Computed values

Cd$_{5}$MgS$_{2}$Te$_{4}$ (Cm), neutral Mg self-interstitial ($\mathrm{Mg_{i}}$), supercell of 24 atoms / GW (G0W0@r2SCAN) / calculated maximum gap around the Fermi energy: 1.232 eV / calculated HOMO-LUMO energy gap ΔE$_{HL}$: 1.232 eV
La2BiO2 (I4/mmm), Se substituting for O, 1 in 10 / hybrid DFT (HSE06) / density of states N(E) averaged over approximately E$_{F}$ ± 0.4 eV: 0.155 states/eV per atom
Ni$_{4}$TiHf$_{2}$Si$_{4}$ (Immm), Ag atom occupying a Ni lattice site (AgNi), 1 out of 12 / TM (remark: doubtful: it includes the strain energy of another functional's geometry) / energy of substitution: 2.23 eV
InPd$_{2}$RhSc$_{4}$ (R$\bar{3}$m), Li atom occupying a Pd lattice site (LiPd), 1 out of 8 / DFT (r2SCAN) / energy of substitution: 1.52 eV
Ru$_{3}$TiSc$_{2}$Si$_{3}$ (Amm2) / hybrid DFT (HSE06) / density of states N(E) averaged over approximately E$_{F}$ ± 0.2 eV: 0.203 states/eV per atom
AlInCu$_{2}$Te$_{4}$ (I$\bar{4}$), (100)-oriented surface, film thickness 6.1 Å / hybrid DFT (HSE06) / nearest-neighbor distance averaged over all atoms: 2.592 Å / film thickness t from the outermost nuclear positions: 5.854 Å / shortest interatomic distance: 2.487 Å
In$_{4}$Ag (I4/m), (100)-oriented surface, film thickness 6.9 Å / HISS / calculated E$_{g}$: 0.00 eV
Pt12SiGe3 (P-42m) / DFT (PBEsol) / volume per atom: 14.9 Å³ per atom